DFT-r2SCAN gives oxygen vacancy near the a-Al2O3/a-In3GaZn2O8 interface (0.6 Å into the amorphous In3GaZn2O8 from interface 2, total charge +1, reaction: H in the O vacancy → the vacancy + H on a nearby anion) (remark: one path at one site in one model; the products have a lower arrangement; not checked against measurements) a reverse barrier of 0.51 eV and a reaction energy (final less initial state) of 1.00 eV.

DFT-r2SCAN gives regular Hf-O bond near the a-HfO2/a-InGa3Zn2O8 interface (3.0 Å into the amorphous HfO2 from interface 1, total charge 0, reaction: Hf-O + H2 → Hf-H + H-O) (remark: one path at one site in one model; the products have a lower arrangement; not checked against measurements) a reverse barrier of 0.26 eV.

r²SCAN+rVV10 gives the etch step (*N)2(*NH)SiCl + H2O(g) → (*N)2SiCl(OH)···*NH2 (H2O adding across the Si-N back bond (to *NH)) on β-Si3N4(0001) with 6.0 NH2 and 6.0 NH per nm² (1.50 nm² cell) (remark: this method missed its lab check on barriers; other bonds change too; the product isn't quite the equation's) a reverse barrier of 2.46 eV.

RPBE//r²SCAN+rVV10 gives the reaction BH3(g) → BH2* + H* (dissociative adsorption) at the two atoms of one dimer (bare Ge and bare Ge) on adsorbate-free Ge(001)-(2×1) (slab model with a 2.56 nm² lateral cell) (remark: r2SCAN+rVV10 missed its lab check on barriers; other bonds change too) a reverse barrier of 0.17 eV.

DFT-HSE06 predicts that near-interface V_O, monoclinic HfO2(001) on amorphous SiO2 (2.2 Å into the amorphous SiO2 from interface 1, total charge +1, reaction: among the atoms of Si-H-Si, a step that breaks Hf-O, Hf-O, Si-O, Si-O and Si-H and forms Si-Si and O-H) (remark: one path at one site in one model; a more direct path may be much lower; may include a change elsewhere in the stack; the products have a lower arrangement; not checked against measurements) has a reverse barrier of 1.25 eV.

rev-vdW-DF2//r²SCAN+rVV10 gives the reaction AsH3(g) → AsH2* + H* (dissociative adsorption) at the two atoms of one dimer (bare As and bare As) on clean GaAs(001)-c(4×4)β (the dimer is the middle one of its block, 1.28 nm² cell) (remark: r2SCAN+rVV10 missed its lab check on barriers; other bonds change too) a reverse barrier of 0.41 eV.

HISS predicts that a Si dangling bond (backed by two Si and one Ge, a model of the Pb1 centre) near the interface of SiO2 on biaxially strained Si0.75Ge0.25(001) (in-plane lattice constant of Si) (1.0 Å into the Si0.75Ge0.25 from interface 1, total charge 0, reaction: Si• + HF → Si-F + H) (remark: one path at one site in one model; a route with other bond changes is lower; an end point may not be fully relaxed; more than one step, with one saddle converged; not checked against measurements) has a reverse barrier of 1.48 eV.

HSE06-D3(BJ)//r²SCAN+rVV10 predicts that the reaction GeH4(g) → GeH3* + H* (dissociative adsorption; GeH3 goes to the Si atom and H to the Ge atom) at two bonded surface atoms (bare Si and bare Ge) on otherwise H-covered Si(110) (1.25 nm² cell) (remark: r2SCAN+rVV10 missed its lab check on barriers; a lower path may exist; one fragment hasn't reached its own site; other bonds change too) has a reverse barrier of 0.98 eV.

HISS predicts that an O vacancy near the interface of amorphous SiO2 on β-Ga2O3(010) (0.8 Å into the β-Ga2O3 from interface 1, total charge +1, reaction: H in the O vacancy → the vacancy + H on a nearby anion) (remark: one path at one site in one model; may include a change elsewhere in the stack; the products have a lower arrangement; not checked against measurements) has a reverse barrier of 1.20 eV and a reaction energy (final less initial state) of 0.79 eV.

HSE06-D3(BJ)//r²SCAN+rVV10 gives the ligand transfer Cl* + Sn(acac)2 → acac* + SnCl(acac), which hands acac to a top Hf atom (originally bonded to 4 O and 3 Cl) on chlorinated m-HfO2(-111) with 9.2 Cl/nm² (periodic surface cell, 1.31 nm² in area) (remark: r2SCAN+rVV10 missed its lab check on barriers; a far lower form of the product probably exists; a lower path may exist; includes the strain of a crowded layer; the saddle may be that of another motion) a reverse barrier (from the adsorbed products) of 1.29 eV.

RPBE//r²SCAN+rVV10 gives the reaction CH3* + H* → CH4(g) (recombinative desorption) at two neighbouring rebonded atoms at a step's foot (Si-CH3 and Si-H) on rebonded SB step model of otherwise clean Si(001)-(2 × 1) (slab model with a 4.73 nm² lateral cell) (remark: r2SCAN+rVV10 missed its lab check on barriers; its electronic state is in doubt; other bonds change too; the steps were kept buckled, though a level form with spins is lower in some methods) a reverse barrier (from the adsorbed products) of 1.37 eV.

r²SCAN+rVV10 gives near-interface Si dangling bond (back bonds: 2 Si, 1 O) in Al2O3 on Si(001) (0.6 Å into the Si from interface 1, the upper (001) face of Si against Al2O3, total charge 0, reaction: Si• + NH3 → Si-NH2 + H) (remark: one path at one site in one model; the bonds that change differ from those named; the released atom ends up bonded, not free; not checked against measurements) a reverse barrier of 0.26 eV.

DFT-r2SCAN predicts that regular O site near the interface between amorphous In2O3 and amorphous HfO2 on top of it (1.7 Å into the amorphous HfO2 from interface 2, total charge +1, reaction: O-H → H on another O, sought towards the channel's middle) (remark: one path at one site in one model; the products have a lower arrangement; not checked against measurements) has a reverse barrier of 0.04 eV and a reaction energy (final less initial state) of 0.08 eV.

DFT-r2SCAN gives Si dangling bond with two N and one O back bonds near the Si(001)/Si4O5N2 interface (1.9 Å into the amorphous Si4O5N2 from interface 1, total charge 0, reaction: Si• + NH3 → Si-NH2 + H) (remark: one path at one site in one model; the bonds that change differ from those named; the released atom ends up bonded, not free; not checked against measurements) a reverse barrier of 1.18 eV.

DFT-r2SCAN predicts that near-interface Si dangling bond (back bonds: 2 Si, 1 O) in SiO2 on Si(001) (1.2 Å into the Si from interface 1, total charge 0, reaction: Si• + NH3 → Si-NH2 + H) (remark: one path at one site in one model; the released atom ends up bonded, not free; an end point may not be fully relaxed; more than one step, with one saddle converged; the path dips below its end; not checked against measurements) has a reverse barrier of 0.61 eV.

DFT-HSE06 predicts that a Ga dangling bond (backed by three N) near the interface of SiO2 on the polar faces of Al0.25Ga0.75N (0.6 Å into the Al0.25Ga0.75N from interface 1, the metal face, (0001), of Al0.25Ga0.75N against SiO2, total charge 0, reaction: Ga• + H2O → Ga-OH + H) (remark: one path at one site in one model; the released atom ends up bonded, not free; an end point may not be fully relaxed; may include a change elsewhere in the stack; the end is hardly a minimum; more than one step, with one saddle converged; the products have a lower arrangement; not checked against measurements) has a reverse barrier of 0.03 eV.

DFT-r2SCAN predicts that a regular Al-O bond near the interface of Al2O3 on Ge(001) (0.9 Å into the amorphous Al2O3 from interface 1, the upper (001) face of Ge against Al2O3, total charge 0, reaction: Al-O + H2 → Al-H + H-O) (remark: one path at one site in one model; the end is hardly a minimum; not checked against measurements) has a reverse barrier of 0.02 eV and a reaction energy (final less initial state) of 2.26 eV.

ωB97M-V//r²SCAN+rVV10 gives the etch step (*O)3Si(OH) + HCl(g) + H2O(g) → (*O)3SiCl + H2O(g) + H2O(g) (HCl replacing OH, with H2O as the proton's relay) on α-cristobalite SiO2(101) with 4.9 single silanols per nm² (1.63 nm² cell) (remark: r2SCAN+rVV10 missed its lab check on barriers; a higher saddle may lie on the way; the saddle covers only a later part of the step; the saddle covers only part of the step) a reverse barrier (from the adsorbed products) of 0.37 eV.

DFT-r2SCAN predicts that a Ge dangling-bond centre with two Ge and one Si neighbours near the interface of SiO2 and relaxed Si0.25Ge0.75(001) (0.5 Å into the Si0.25Ge0.75 from interface 2, total charge 0, reaction: Ge• + H2 → Ge-H + H) (remark: one path at one site in one model; the released atom ends up bonded, not free; the same calculation in HSE06 missed its lab check) has a reverse barrier of 0.92 eV.

DFT-HSE06 gives an N-Si2 dangling bond near the polar Al0.25Ga0.75N/Si3N4 interfaces (3.3 Å into the amorphous Si3N4 from interface 2, the N face, (000-1), of Al0.25Ga0.75N against Si3N4, total charge 0, reaction: N• + H2 → N-H + H) (remark: one path at one site in one model; the released atom ends up bonded, not free; an end point may not be fully relaxed; more than one step, with one saddle converged; the path dips below its end; not checked against measurements) a reverse barrier of 1.93 eV.

rev-vdW-DF2//r²SCAN+rVV10 gives the reaction SiCl4 → SiCl3* + Cl* (dissociative adsorption) on clean Ru(0001) (slab model with a 1.01 nm² lateral cell) (remark: r2SCAN+rVV10 missed its lab check on barriers; other bonds change too) a reverse barrier of 2.73 eV.

r²SCAN+rVV10 gives the etch step *TiCl2 + HCl(g) → *TiCl2-Cl + H (on 1 O) (HCl splitting its H-Cl bond) on chlorinated (110) face of rutile-phase TiO2 carrying 2.6 terminally bound and 2.6 bridge-bonded chlorine atoms per nm² (site with one Ti initially coordinated to four O (1.83, 1.84, 1.96, 2.01 Å) and two Cl (2.47, 2.50 Å), 1.15 nm² surface cell) (remark: not checked against measurements; a higher saddle may lie on the way; includes the strain of a crowded layer; other bonds change too; sensitive to the slab's thickness; the product isn't quite the equation's; the saddle covers only a later part of the step; the saddle covers only part of the step) a reverse barrier of 0.89 eV.

DFT-HSE06 predicts that regular O site near the interface between amorphous InGaZnO4 and amorphous Al2O3 on top of it (0.7 Å into the amorphous InGaZnO4 from interface 2, total charge +1, reaction: O-H → H on another O, sought towards the channel's middle) (remark: one path at one site in one model; the products have a lower arrangement; not checked against measurements) has a reverse barrier of 0.17 eV and a reaction energy (final less initial state) of 0.10 eV.

HSE06-D3(BJ)//r²SCAN+rVV10 predicts that the reaction Ge2H6(g) → GeH3* + GeH3* (dissociative adsorption; GeH3 goes to the Si atom and GeH3 to the P atom) at the two atoms of one dimer (bare Si and bare P) on otherwise H-terminated Si(001)-(2×1) (slab model with a 2.36 nm² lateral cell) (remark: r2SCAN+rVV10 missed its lab check on barriers; its electronic state is in doubt) has a reverse barrier of 1.14 eV.